Calculated properties

We ran linear response in PBEsol on ThAsS (space group No. 129) and found that its electron-phonon coupling λ is 0.34.